DFT results

orthorhombic As3N5 (space group #44) / r²SCAN+rVV10 / atomic volume: 11.2 Å^3/atom